Within HSE06-D3(BJ)//r2SCAN+rVV10, the reaction O-H* + MoO2Cl2 → O-MoO2Cl* + HCl at a full inhibitor layer of (dimethylamino)trimethylsilane (bound by SiMe3(NMe2) + H* → SiC3H9* + C2H7N; 3.0 per nm²) on hydroxylated m-ZrO2(-111), bridging OH coverage 4.5 nm⁻² (in-plane cell area 1.33 nm²) (remark: not checked against measurements; from a constrained structure, not a true saddle; the top may be a constrained point on the way into the layer) is found to have a transition-state energy relative to the separated reactants of 0.62 eV and a change in transition-state energy due to the inhibitor (inhibited − uninhibited, most favorable site on each) of 2.95 eV.